Calculated properties

When Y$_2$Al in Pnma is calculated with DFT (r2SCAN), the C11 is 91.8 GPa, the C12 is 31.9 GPa, the C13 is 31.6 GPa, the C22 is 100 GPa, the C23 is 53.0 GPa and the C33 is 88.6 GPa.